Calculated properties

[PET-OMat-S (machine-learned potential)] In₂GaAlAs₄ (indium gallium aluminum arsenide) (space group R3m, #160), neutral antisite Al on the As sublattice (next to 1 Ga and 3 In), 32-site supercell, all Δμ = 0 relative to the elemental phases: E_f = 2.02 eV
[PBE+D3] In₂Al₂As₃P (space group Fmm2, #42), neutral antisite P on the Al sublattice, 40-site supercell, all Δμ = 0 relative to the elemental phases (remark: doubtful: it includes the strain energy of another functional's geometry): E_f = 2.46 eV
[DFT (PBEsol)] C15 TaV₂ (space group Fd3̄m, #227), neutral vanadium vacancy defect, 24-atom supercell, Ta-rich conditions: E_f = 2.56 eV
[DFT (PBE)] BiRuO₃ (bismuth ruthenium oxide) (space group R3c, #161), neutral antisite Bi on the Ru sublattice, 30-site supercell, all Δμ = 0 relative to the elemental phases: E_f = 0.15 eV
[r²SCAN+D3(BJ)] MoSSe (space group P3̄m1, #164), neutral antisite Se on the Mo sublattice, 24-site supercell, all Δμ = 0 relative to the elemental phases: E_f = 6.00 eV
[DFT (PBE)] SnGe₃Si₈ (space group P1, #1), neutral Si vacancy defect (site 4 of 8), 24-site supercell, all Δμ = 0 relative to the elemental phases: E_f = 2.48 eV
[r2SCAN meta-GGA] rutile IrO₂, neutral Ir vacancy defect, 24-atom supercell, O-rich conditions: E_f = 0.94 eV
[DFT (PBE)] antifluorite Rh₂P, neutral antisite P on the Rh sublattice, 24-atom supercell, Rh-rich conditions: E_f = 4.81 eV
[PET-MAD-S 1.6 (machine-learned potential)] Ti₂NbN₃ (titanium niobium nitride) (space group Immm, #71), neutral N vacancy defect (site 2 of 2), 30-site supercell, all Δμ = 0 relative to the elemental phases: E_f = 1.89 eV
[MACE-MPA-0 (machine-learned potential)] Ge₅SiN₈ (space group R3̄m, #166), neutral Ge vacancy defect (4-fold site), 28-site supercell, all Δμ = 0 relative to the elemental phases: E_f = 6.06 eV
[DFT (PBE)] SnSiGeO6 (space group P1), neutral O vacancy (site 6 of 6), 27-atom cell, from the pure elements: E_f = 3.46 eV
[r²SCAN+D3(BJ)-ATM] Ti₃VSi₂C₂ (space group P3m1, #156), neutral C vacancy defect (next to 6 Ti), 32-site supercell, all Δμ = 0 relative to the elemental phases: E_f = 3.00 eV
[PET-OMAD-S (machine-learned potential)] Hf₂Ti₂NbN₅ (hafnium titanium niobium nitride) (space group R3m, #160), neutral antisite Hf on the Nb sublattice, 40-site supercell, all Δμ = 0 relative to the elemental phases: E_f = -1.57 eV
[PET-OMat-S+D3(BJ) (machine-learned potential)] ScInSi₂O₇ (space group C2, #5), neutral native In interstitial, 33-site supercell, all Δμ = 0 relative to the elemental phases: E_f = 4.05 eV
[MACE-MPA-0+D3(BJ) (machine-learned potential)] ZnGeN₂ (space group R3m, #160), neutral Zn vacancy defect, -0.8% biaxial epitaxial strain on (0001) (ordered-phase indexing), 28-atom simulation cell, elemental phases as reference: E_f = 3.89 eV
[DFT (PBEsol)] NiTe₂ (nickel telluride) (space group Pa3̄, #205), neutral Te vacancy defect, 24-atom supercell, Te-rich conditions (remark: doubtful): E_f = 1.88 eV